F-doped Cu Σ5 (210)[001] symmetric tilt grain boundary (fcc) (0.86 nm² per solute atom) was studied in r2SCAN (remark: not checked against measurements), where its free-surface segregation energy, ΔE_seg^FS, relative to substitutional solute in bulk Cu, with the solute where cleavage leaves it (negative = segregation favored) equals -2.53 eV.
Ru at the coincidence interface of Cu(111) with Ta-terminated trigonal Ta2N(0001) (one solute atom per 0.72 nm², matched at 13:9 surface cells, rotated by 13.9°, Ta2N strained by -1.2% and -1.2%) was studied in r2SCAN (remark: not checked against measurements; an idealized interface, with no sites tried inside the Ta2N; the conductor would break within itself first), where its solute free-surface segregation energy, Ta2N fracture surface vs bulk Cu substitutional site (negative if favourable) equals -0.92 eV.
Co at the Cu/TiN coincidence phase boundary with (111) planes facing each other and Ti-terminated TiN (interfacial solute density of one atom per 0.66 nm², 4:3 surface cells in coincidence at 30°, TiN side strained by -2.4% and -2.4%) was studied in r2SCAN (remark: not checked against measurements; an idealized interface, with no sites tried inside the TiN; the conductor would break within itself first), where its free-surface segregation energy of a solute from a substitutional site in bulk Cu to the Cu fracture surface (negative if bound) equals 0.01 eV.
Si at the Cu(111)/TaN(0001) coincidence interface with Ta-terminated WC-type TaN (interfacial solute density of one atom per 0.66 nm², 4:3 surface cells in coincidence at 30°, TaN side strained by -0.6% and -0.6%) was studied in r2SCAN (remark: not checked against measurements; an idealized interface, with no sites tried inside the TaN; the host has moments that may be an artifact; the conductor would break within itself first), where its free-surface segregation energy of a solute from a substitutional site in bulk Cu to the Cu fracture surface (negative if bound) equals -0.45 eV.
Si at the coincidence interface of Cu(111) with Si-terminated 3C-SiC(111) (interfacial solute density of one atom per 0.72 nm², 13:9 surface cells in coincidence at 13.9°, SiC side strained by -1.4% and -1.4%) was studied in r2SCAN (remark: not checked against measurements; an idealized interface, with no sites tried inside the SiC; the conductor would break within itself first; includes a transfer of charge that parted faces wouldn't have), where its solute free-surface segregation energy, SiC fracture surface vs bulk Cu substitutional site (negative if favourable) equals -0.85 eV.
Au solute atom at a CSL interface of Cu(111) and Ru(0001) (1 solute per 0.72 nm², 13:12 surface unit cell match, twist angle 16.1°, Ru strain -2.7% and -2.7%) was studied in r2SCAN (remark: not checked against measurements; an idealized interface, with no sites tried inside the Ru; the conductor would break within itself first), where its free-surface segregation energy of a solute from a substitutional site in bulk Cu to the Cu fracture surface (negative if bound) equals -0.63 eV.
Within r2SCAN, Cr at the Cu/β-Si3N4 coincidence phase boundary, (111) plane of Cu against (0001) plane of β-Si3N4 (interfacial solute density of one atom per 0.50 nm², 9:1 surface cells in coincidence at 0°, Si3N4 side strained by -0.3% and -0.3%) (remark: not checked against measurements; an idealized interface, with no sites tried inside the Si3N4; the conductor would break within itself first; the fracture surfaces are metastable) is found to have a free-surface segregation energy of a solute from a substitutional site in bulk Cu to the Cu fracture surface (negative if bound) of -0.19 eV.
Al at the Cu(111)/bilayer graphene coincidence interface (one solute atom in 0.66 nm², cells matched 12:13 at the surfaces, in-plane twist 16.1°, graphene strains -1.5% and -1.5%) was studied in r²SCAN+rVV10 (remark: not checked against measurements; an idealized interface, with no sites tried inside the graphene), where its free-surface segregation energy of a solute from a substitutional site in bulk Cu to the Cu fracture surface (negative if bound) equals -0.22 eV.
Within r2SCAN, P at the Cu(111)/α-quartz SiO2(0001) coincidence interface with O-terminated SiO2 (interfacial solute density of one atom per 0.66 nm², 4:1 surface cells in coincidence at 0°, SiO2 side strained by 2.8% and 2.8%) (remark: not checked against measurements; an idealized interface, with no sites tried inside the SiO2; the conductor would break within itself first; the bare oxygen-rich face may have a lower form) is found to have a free-surface segregation energy of a solute from a substitutional site in bulk Cu to the Cu fracture surface (negative if bound) of -1.60 eV.
Sn at the coincidence interface of Cu(111) with bcc Ta(110) (one solute atom per 0.78 nm², matched at 14:10 surface cells, rotated by 10.2°, Ta strained by 3.1% and -2.7%) was studied in r2SCAN (remark: not checked against measurements; an idealized interface, with no sites tried inside the Ta; the conductor would break within itself first), where its free-surface segregation energy of a solute from a substitutional site in bulk Cu to the Cu fracture surface (negative if bound) equals -1.48 eV.
Within r2SCAN, Ag at the coincidence interface of Cu(111) with N-terminated wurtzite AlN(000-1) (one solute atom per 0.72 nm², matched at 13:9 surface cells, rotated by 13.9°, AlN strained by -2.2% and -2.2%) (remark: not checked against measurements; an idealized interface, with no sites tried inside the AlN; the fracture surfaces are metastable; the conductor would break within itself first; includes a transfer of charge that parted faces wouldn't have) is found to have a solute free-surface segregation energy, AlN fracture surface vs bulk Cu substitutional site (negative if favourable) of -0.52 eV.
S solute atom at a CSL interface of Cu(111) and Ti(0001) (1 solute per 0.66 nm², 4:3 surface unit cell match, twist angle 30°, Ti strain -0.6% and -0.6%) was studied in r2SCAN (remark: not checked against measurements; an idealized interface, with no sites tried inside the Ti; the conductor would break within itself first), where its free-surface segregation energy of a solute from a substitutional site in bulk Cu to the Cu fracture surface (negative if bound) equals -2.19 eV.
Within r2SCAN, Ru at the Cu(111)/α-Al2O3(0001) coincidence interface with Al-terminated α-Al2O3 (interfacial solute density of one atom per 0.72 nm², 13:4 surface cells in coincidence at 13.9°, Al2O3 side strained by -4.2% and -4.2%) (remark: not checked against measurements; an idealized interface, with no sites tried inside the Al2O3; the cell's two interfaces act on each other across the thin layer; the fracture surfaces are metastable) is found to have a free-surface segregation energy of a solute from a substitutional site in bulk Cu to the Cu fracture surface (negative if bound) of -0.25 eV.